* substitutional Cl at the Zr site 1.1 Å below the Si-terminated ZrSi2(021) surface, axes c < a < b, Cl relaxes off the site: rev-vdW-DF2 (remark: metastable, as the impurity lies over 1 eV lower away from the site) distance from Cl to the nearest Zr 2.62 Å